{"compound": "amorphous In-Ga oxide (In:Ga = 3:1)", "system": "Ga atom (bonded to 4 O; 2.38 Å from the defect) at interstitial H (charge -1; as H on metal; nearest metals In at 1.8 Å, In at 2.3 Å, Ga at 2.4 Å, Ga at 2.6 Å and Ga at 2.9 Å)", "method": "DFT (r2SCAN)", "remark": "not checked against measurements; a learned potential made the glass; it may ionize in a larger cell; usually not the lowest form at this charge; without the cell's charged background, about 0.2 eV higher per unit of positive charge; with the core hole its sign may differ", "initial-state Ga 1s core-level binding energy shift relative to the Ga average in the defect-free film [eV]": -0.42, "initial-state contribution to the Ga 1s binding energy shift, referenced to the same atom with no defect present [eV]": -0.01}
{"compound": "Si–O bond scission in aqueous Si(OH)3-OSi(OH)2F, a molecular model of SiO2, by H2O with the aid of H3PO4", "system": "3 additional explicit water molecules, 1 M etchant, associative pathway, not the lowest path found", "method": "ωB97M-V/SMD//B3LYP-D4", "remark": "this method missed its lab check", "overall free-energy barrier ΔG‡ (25 °C, largest climb from the reactants or any earlier minimum) [kJ/mol]": 73.0}